r²SCAN predicts that FeZr2Ga2 (No. 127) has an average volume per atom of 17.7 Å³/atom.
HSE06 gives AcCd2BiO6 (No. 146) (-3.6% equibiaxial strain in (0001)) an out-of-plane strain ε⊥ for the (0001) orientation of 4.251 %.
PBEsol predicts that Y6Ga3O2 (No. 139) has a density of states within about 0.4 eV of the Fermi energy of 0.429 states/eV per atom, a VRH shear modulus G of 38.17 GPa, a VRH Young's modulus of 98.60 GPa, a stiffness matrix element C11 of 138.4 GPa, a stiffness matrix element C12 of 61.52 GPa and a stiffness matrix element C13 of 45.31 GPa.
PBEsol gives KYbBr3 (No. 221) (+0.75% equibiaxial strain in (111)) (remark: 4f levels left out) a strain energy of 0.329 meV per atom and a mean in-plane stress (negative in compression) of 0.229 GPa.
PBEsol gives Co2AgCu3 (No. 123) (remark: doubtful: the cell is unstable against strain in DFT) an incompressibility of 172 GPa.
r²SCAN predicts that Au2In4Sn (No. 107) (uniaxial [001] strain of -3.6%) has an a-axis length of 3.360 angstrom, a unit cell dimension c of 28.88 angstrom, a crystal density of 9.897 g/cc, an average distance from each atom to its closest neighbor of 3.029 angstrom, a shortest In–X distance (X in the first shell) of 2.974 angstrom and a largest In–ligand distance in the first coordination shell of 3.620 angstrom.
PET-OMat-S (machine-learned potential) predicts that GaIn4AsBi4 (No. 160) has an average volume per atom of 37.0 Å³/atom.
PBEsol+SOC gives full-Heusler MnCo2Al a maximum local spin moment of 2.633 μB and a largest single-atom μ_orb (magnitude) of 0.015 μB.